DFT results

At the RPBE at r²SCAN's lattice level, Ca_{Al}–Si_{Al} in aluminium nitride (C1-symmetric defect with net charge 0) shows a mean Si–N distance (defect Si to 2 N neighbours) of 1.746 angstrom.